{"compound": "monoclinic ZrO2", "space_group": "P21/c", "system": "Tc on Zr's site, charge -3, spin 1, about C1 symmetry", "method": "PBEsol on HSE06 geometries", "remark": "this charge is never the stable one; the ground state is unsure", "net spin on all the O atoms [electrons]": 0.37, "net spin on all the Tc atoms [electrons]": 1.67, "net spin on all the Zr atoms [electrons]": -0.04}